Simulation summary

GGA-PBEsol predicts that V6RhPt [Pm-3] has a mean density of states in a window of roughly ±0.4 eV centred on E$_F$ of 1.116 states/eV per atom.
optB88-vdW predicts that C$_2$PTa$_4$Zn [P-6m2] has a mean density of states in a window of roughly ±0.4 eV centred on E$_F$ of 0.314 states/eV per atom.
r²SCAN+D3(BJ) predicts that Br$_2$IZr [Cmcm] (remark: doubtful: the cells may differ in a second way, such as a distortion that only some of them made, so their differences needn't come from the stated change) has a mean density of states in a window of roughly ±0.4 eV centred on E$_F$ of 0.523 states/eV per atom.
HISS gives a neutral missing Zr atom (v$_\text{Zr}$) (site 1 of 2) in C$_4$NbZr$_3$ [Cmmm] (32 atoms per supercell) a mean density of states in a window of roughly ±0.4 eV centred on E$_F$ of 0.133 states/eV per atom.
rev-vdW-DF2 predicts that a neutral Zr vacancy (site 2 of 3) in HfZr3Sb2As2 [P3m1] (32-atom cell) has a mean density of states in a window of roughly ±0.4 eV centred on E$_F$ of 0.459 states/eV per atom.
r²SCAN+SOC predicts that a neutral missing C atom (v$_\text{C}$) (next to 1 Mo, 2 Nb and 3 Ta) in C$_7$Mo$_2$NbTa$_4$ [Cm] (42 atoms per supercell) has a mean density of states in a window of roughly ±0.4 eV centred on E$_F$ of 0.381 states/eV per atom.
r²SCAN gives neutral N in an interstitial position (N$_\text{i}$) in C$_4$Hf$_2$NbTa [I4/mmm] (32 atoms per supercell) a mean density of states in a window of roughly ±0.4 eV centred on E$_F$ of 0.262 states/eV per atom.
rVV10 predicts that Br at the Se position (Br$_\text{Se}$) (site 1 of 2) in Se$_2$Ta$_2$Te$_4$W [P3m1] (on 1 of 8 sublattice sites) (remark: doubtful: the cells may differ in a second way, such as a distortion that only some of them made, so their differences needn't come from the stated change) has a mean density of states in a window of roughly ±0.4 eV centred on E$_F$ of 0.658 states/eV per atom.
GGA-PBEsol gives NbPd$_{12}$Sc$_3$ [P4/mmm] a mean density of states in a window of roughly ±0.4 eV centred on E$_F$ of 0.454 states/eV per atom.
HSE12s predicts that Au at the Rh position (Au$_\text{Rh}$) in L12 Rh$_3$Ti (on 1 of 24 sublattice sites) has a mean density of states in a window of roughly ±0.4 eV centred on E$_F$ of 0.519 states/eV per atom.
HSE predicts that a neutral missing Ti atom (v$_\text{Ti}$) (site 3 of 4) in In$_2$Ti$_9$Zn [P4/mmm] (24 atoms per supercell) has a mean density of states in a window of roughly ±0.4 eV centred on E$_F$ of 0.825 states/eV per atom.
SOGGA predicts that Ti at the Cu position (Ti$_\text{Cu}$) in L11 CuPt [R-3m] (on 1 of 16 sublattice sites) has a mean density of states in a window of roughly ±0.4 eV centred on E$_F$ of 0.502 states/eV per atom.
r²SCAN gives a neutral In antisite on the Ag site (In$_\text{Ag}$) (site 3 of 6) in Ag$_{15}$InSn$_4$ [P4/mmm] (40 atoms per supercell) a mean density of states in a window of roughly ±0.4 eV centred on E$_F$ of 0.307 states/eV per atom.
GGA-PBEsol predicts that BiNbTiZr$_5$ [Amm2] has a mean density of states in a window of roughly ±0.4 eV centred on E$_F$ of 1.151 states/eV per atom, a VRH shear modulus G of 30.13 GPa, a Young's modulus (Voigt–Reuss–Hill average) of 82.47 GPa, a highest phonon frequency at q = 0 for the cell used in the calculation of 211.1 cm⁻¹, a Poisson's ratio (Hill) of 0.369 and a longitudinal wave velocity of the polycrystalline aggregate of 4.269 km/s.
HSE12s predicts that Mg at the Ca position (Mg$_\text{Ca}$) in Ag$_2$BaCaZn$_2$ [C2/m] (on 1 of 4 sublattice sites) has a mean density of states in a window of roughly ±0.4 eV centred on E$_F$ of 0.525 states/eV per atom.
OFR2 predicts that S at the O position (S$_\text{O}$) in NbO [Pm-3m] (on 1 of 12 sublattice sites) has a mean density of states in a window of roughly ±0.4 eV centred on E$_F$ of 0.415 states/eV per atom.
HSE predicts that a neutral Cu vacancy in CaY2Cu6 [P6/mmm] (27-atom cell) has a mean density of states in a window of roughly ±0.4 eV centred on E$_F$ of 0.483 states/eV per atom.
r²SCAN predicts that a neutral Ti antisite on the Al site (Ti$_\text{Al}$) in AlC$_3$HfTi$_5$ [R3m] (40 atoms per supercell) has a mean density of states in a window of roughly ±0.4 eV centred on E$_F$ of 0.569 states/eV per atom.
rVV10 predicts that neutral N in an interstitial position (N$_\text{i}$) in Nb$_2$SSe$_3$ [P-6m2] (36 atoms per supercell) has a mean density of states in a window of roughly ±0.4 eV centred on E$_F$ of 0.633 states/eV per atom.
HSE gives Cr at the Ti position (Cr$_\text{Ti}$) in CaO$_4$Ti$_2$ [Cmcm] (on 1 of 12 sublattice sites) (remark: doubtful: the cell isn't fully relaxed) a mean density of states in a window of roughly ±0.4 eV centred on E$_F$ of 0.000 states/eV per atom, a total spin moment m$_s$ of the cell of 4 μB and a maximum site-projected spin moment of 2.564 μB.
GGA-PBEsol gives C$_6$Ga$_2$In$_3$Tl$_3$ [Pm] a mean density of states in a window of roughly ±0.4 eV centred on E$_F$ of 0.156 states/eV per atom.
SCAN+rVV10 predicts that Ca5Ag2Al [Fmmm] has a mean density of states in a window of roughly ±0.4 eV centred on E$_F$ of 0.627 states/eV per atom.
HSE predicts that Se replacing C in hexagonal GaV2C [P6_3/mmc] (1 out of 8) has a mean density of states in a window of roughly ±0.4 eV centred on E$_F$ of 0.465 states/eV per atom.
r²SCAN gives a neutral missing Ge atom (v$_\text{Ge}$) (site 4 of 4) in Ge$_4$IrRh$_3$ [Pm] (32 atoms per supercell) a mean density of states in a window of roughly ±0.4 eV centred on E$_F$ of 0.480 states/eV per atom.